First-principles data

Compound & Symmetry & System & Method & Remark & Highest zone-center phonon [cm-1] \\
\hline
Ge₃Si₄Sn & Cm, monoclinic & - & GFN1-xTB (tight binding) & without LO-TO splitting & 484 \\
B2 CoGa & Pm-3m & +3% biaxial strain in the (111) plane & hybrid DFT (HSE06) & without LO-TO splitting & 260 \\
BiLaNi & P6₃/mmc, hexagonal & - & PET-OMat-S (machine-learned potential) & without LO-TO splitting & 180 \\
HfMoN₃Zr & P6₃mc, hexagonal & - & DFT (PBEsol) & without LO-TO splitting & 628 \\